LAK on r2SCAN geometries run on amorphous In-Ga mixed oxide with a molar In-to-Ga ratio of 2:1, In atom (with a share of the trapped electrons; neighbours O at 2.10, 2.29, 2.37 and 2.45 Å; H at 2.22 Å; nearest metal Ga at 2.71 Å; 1.76 Å from the defect) at an O vacancy with one H 2.8 Å away (charge -1; as H on metal; the missing O was bonded to 2 In and 2 Ga; the metals nearest to the vacant site are In at 1.8 Å, Ga at 1.9 Å, In at 2.2 Å, Ga at 2.5 Å and Ga at 3.6 Å) (remark: such values missed their lab check, which had only other elements; a learned potential made the glass; metals trap two of the electrons, and in HSE06 such forms are almost never as stable as charge +1; includes a lasting rearrangement of the glass) finished: quadrupole coupling C_Q of ¹¹⁵In = -441 MHz, field-gradient asymmetry η = 0.20
LAK on r2SCAN geometries run on amorphous multicomponent oxide with In, Ga and Zn cations in a mole ratio of 3:2:1, In atom (bonded to 5 O; 2.69 Å from the defect) at an O vacancy (charge +2; the missing O was bonded to 4 In; nearest metals In at 2.3 Å, In at 2.4 Å, In at 2.6 Å, In at 2.7 Å and Ga at 3.3 Å) (remark: such values missed their lab check, which had only other elements; a learned potential made the glass; the structure isn't a minimum in HSE06; the sign means little, as η is near 1) finished: quadrupole coupling C_Q of ¹¹⁵In = -276 MHz
HSE06 on r2SCAN geometries run on amorphous In-Zn mixed oxide with a molar In-to-Zn ratio of 2:1, In atom (bonded to 5 O; 3.70 Å from the defect) at an O vacancy (charge +2; the missing O was bonded to 3 In and 1 Zn; nearest metals In at 2.3 Å, In at 2.3 Å, In at 2.6 Å, Zn at 2.7 Å and In at 3.3 Å) (remark: such values missed their lab check, which had only other elements; a learned potential made the glass; includes a lasting rearrangement of the glass) finished: quadrupole coupling C_Q of ¹¹⁵In = 211 MHz
r2SCAN with semicore states run on amorphous In-Ga oxide (In:Ga = 3:1), In atom (bonded to 6 O at 2.11 to 2.30 Å), defect-free, quenched sample 8 (remark: such values missed their lab check, which had only other elements; a learned potential made the glass) finished: quadrupole coupling C_Q of ¹¹⁵In = -140 MHz
LAK on r2SCAN geometries run on amorphous In-Zn mixed oxide with a molar In-to-Zn ratio of 5:1, In atom (bonded to 4 O and 1 H; to 4 O without the defect; 2.01 Å from the defect) at interstitial H (charge -1; as H on metal; nearest metals Zn at 1.8 Å, In at 2.0 Å, In at 3.3 Å, In at 3.3 Å and In at 3.4 Å) (remark: such values missed their lab check, which had only other elements; a learned potential made the glass; usually not the lowest form at this charge) finished: quadrupole coupling C_Q of ¹¹⁵In = -208 MHz